Computed values

Q: What does HSE06 give for Sr2PdZn4Ge3 (P-4m2)?
A: The computed energy gap is 0.00 eV.

Q: What does HSE06 give for CrP2O7 (P-1)?
A: The computed energy gap is 4.52 eV.

Q: What does r²SCAN give for Ag2Au4Ga (Cmmm)?
A: The computed energy gap is 0.00 eV.

Q: What does r²SCAN give for Ti2V2Ru (I4/mmm)?
A: The computed energy gap is 0.00 eV.

Q: What does HSE06 give for PbMo(BO3)2 (R-3)?
A: The computed energy gap is 1.47 eV.

Q: What does r²SCAN give for Ni4Pt5 (P1)?
A: The computed energy gap is 0.00 eV.

Task: estimate the r²SCAN result for Fe6CoPt (P4/mmm).
Answer: computed energy gap 0.00 eV

Task: estimate the HSE06 result for K3Nd2TmSe6 (C2/m) (remark: 4f levels left out).
Answer: computed energy gap 2.66 eV